First-principles data

TASK gives a silicon monovacancy near the interface of SiO₂ with the (111) face of silicon (4.0 Å into the Si from interface 1, at a site bonded to 4 Si) (remark: one site in one model; a nearby site is lower; a lower state of another sort isn't counted; the same calculation in HSE06 missed its lab check) an ε(0/-1) − E_VBM, Si of 0.69 eV and an ε(-1/-2) − E_VBM, Si of 0.94 eV.